Computed values

With r2SCAN ΔSCF, we obtain for an In atom (neighbours O at 2.14, 2.15, 2.19, 2.20, 2.25 and 2.32 Å; nearest metal In at 3.27 Å; 2.37 Å from the defect) at interstitial H (charge +1; as a hydroxyl; nearest metals Zn at 2.3 Å, In at 2.4 Å, In at 2.4 Å, In at 2.6 Å and In at 3.7 Å) in amorphous indium zinc oxide with an atomic In:Zn ratio of 5:1 (remark: not checked against measurements; a learned potential made the glass; without the cell's charged background, about 0.2 eV higher per unit of positive charge) an In 3d binding energy relative to the average for indium in the defect-free film of 0.09 eV. With r2SCAN with a full core hole, we obtain for an O atom (neighbours Ga at 1.84 Å (which has 4 O), In at 2.02 Å (6 O), In at 2.10 Å (6 O); 2.98 Å from the defect) at an O vacancy (charge 0; the missing O was bonded to 2 Ga and 1 Zn; nearest metals Ga at 1.5 Å, Ga at 1.7 Å, Zn at 2.1 Å, Ga at 3.2 Å and In at 3.5 Å) in amorphous phase of In-Ga-Zn-O with 10:1:1 cation stoichiometry (1 eV broadening, energy scale calibrated to ZnO's measured peak) (remark: such values missed their lab check; a learned potential made the glass; it may ionize in a larger cell) an O K-edge XANES onset energy at σ = 0.25 Mb of 532.07 eV, a centre of gravity of the oxygen K-edge X-ray absorption spectrum over 528–548 eV of 538.84 eV, an O K-edge XANES peak energy (peak 1 of 2) of 533.5 eV and an energy of the 2nd of 2 peaks in the O K-edge XANES of 538.1 eV. With HSE06 on r2SCAN+rVV10 geometries, we obtain for tetragonal (P42/nmc) HfO$_{2}$ co-doped with 6.25 at.% Y and 6.25 at.% P (cation basis) (stress-free, one quasi-random Hf28Y2P2O64 cell) (remark: not checked against measurements; the tetragonal cell is distorted, and is tetragonal only on average) a calculated VBM–CBM gap (counting any defect levels) of 6.20 eV. With rev-vdW-DF2, we obtain for the band of the antisymmetric C-H stretch of CH3 bonded to N (the higher in wavenumber of 2 such; 5 modes per cell) at the reacting site after the step O-SiMe3* + Sn(NMe2)4 → O-Sn(NMe2)3* + SiMe3(NMe2) (earlier: SiMe3(NMe2) binds at O-H and loses NMe2 as HNMe2) on (101) surface of α-cristobalite SiO$_{2}$ with 4.9 Q³ silanols/nm² (1.6 nm² cell) (remark: the product may have lower forms) an avg. bond length (stretching bonds) of 1.101 Å.